Calculations on interstitial F at the asymmetric 70° grain boundary (10 -6 -4 1)/(8 -6 -2 -9) in hcp Ru (site ranked 57 of 79 from the most stable by a learned potential, 0.99 solute atoms per nm²) with r2SCAN (remark: not checked against measurements; it moved off that site as it relaxed) yield a segregation energy from its most stable site in bulk Ru (negative if bound) of -2.40 eV.